{"compound": "Hf(NEtMe)4 adsorbed on a free monolayer of WSe2", "system": "coverage 0.66 per nm², intact", "method": "ωB97M-V//r2SCAN+rVV10", "remark": "not checked against measurements", "adsorption energy (negative if bound) [eV]": -1.04}
{"compound": "Si(nPr)Cl3 adsorbed on hydroxylated monoclinic HfO2(-111), with 2.3 terminal OH and 2.3 bridging OH per nm²", "system": "coverage 0.76 per nm², reacted: split into SiC3H7Cl2 (on Hf and O) and Cl (on Hf), 1 Si-Cl bond opened", "method": "ωB97M-V//r2SCAN+rVV10", "remark": "not checked against measurements; other products may be lower", "reactive adsorption energy from the gas (negative if exothermic) [eV]": -2.64}
{"compound": "a-In-Ga-Zn-O (In:Ga:Zn = 3:1:2) containing an H_i defect", "system": "168-atom sample no. 1, Fermi level at the conduction band minimum, against ½H2", "method": "HSE06 hybrid DFT", "remark": "a learned potential made the glass; not checked against measurements", "formation energy at the most stable site (charge +1) [eV]": -1.35, "formation energy at the most stable site (charge -1, counting only the hydride at -1) [eV]": 0.91, "formation energy at the most stable site (charge -1, as a hydroxyl beside two trapped electrons) [eV]": 0.67}
{"compound": "alpha-quartz SiO2", "space_group": "P3_221", "system": "N_O-As_Si complex, in its lowest form at each charge", "method": "HSE06 hybrid DFT", "remark": "the supercell may bias an open shell's anisotropy; not checked against measurements", "slope of the formation energy with tensile biaxial strain in the (001) plane (charge +1, Fermi level at the valence band top) [meV/%]": 28, "slope of the formation energy with tensile strain under uniaxial stress along [100] (charge +1, Fermi level at the valence band top, minimum over orientations) [meV/%]": 7, "slope of the formation energy with tensile strain under uniaxial stress along [100] (charge +1, Fermi level at the valence band top, maximum over orientations) [meV/%]": 26}
{"compound": "wurtzite Al0.75Sc0.25N with germanium substituted on 12.5% of cation sites and a compensating cation-vacancy concentration of 4.17% of cation sites", "system": "stress-free, one quasi-random Al28Sc12Ge6N48 cell", "method": "r2SCAN meta-GGA", "remark": "the same calculation in r2SCAN+rVV10 missed its lab check", "optical permittivity perpendicular to c": 4.93, "optical permittivity along c": 5.13}
{"compound": "lone iridium adatom at an A step on Ir(111) whose edge has cobalt in every second site", "method": "r2SCAN+rVV10", "remark": "the adatom is metastable, as it's lower once it enters or rearranges the surface; the added element's arrangement is assumed", "energy at the step's foot relative to the terrace [eV]": -1.576}
{"compound": "the gas-phase abstraction Ir(acac)(CO)2 + CH3 → Ir(CH3C(O)CHC(CH2)O)(CO)2 + CH4", "system": "acac: acetylacetonate", "method": "transition-state theory with Eckart tunneling on PBE0-D3(BJ)//ωB97X-D3(BJ)", "remark": "not checked against measurements", "log10 of the rate constant in cm³ molecule⁻¹ s⁻¹ (100 °C, high-pressure limit)": -15.6, "log10 of the rate constant in cm³ molecule⁻¹ s⁻¹ (200 °C, high-pressure limit)": -15.1, "log10 of the rate constant in cm³ molecule⁻¹ s⁻¹ (300 °C, high-pressure limit)": -14.7, "log10 of the rate constant in cm³ molecule⁻¹ s⁻¹ (400 °C, high-pressure limit)": -14.4}
{"compound": "one Ag atom replacing one Si atom 0.4 Å under the Si-terminated (10-12) face of TaSi2", "method": "rev-vdW-DF2", "remark": "this method missed its lab check on pure metals", "substitution energy (Ag taken from solid Ag, Si returned to solid Si) [eV]": 1.11, "segregation energy (from the like site 4.2 Å deep, negative if this site is favored) [eV]": -1.17}